With HSE06 at r²SCAN's lattice, we obtain for a P self-interstitial in InP (q = +1, point group Cs) a mean P–P distance (defect P to 2 neighbours, 64-site cell, 1 k-point) of 2.228 Å.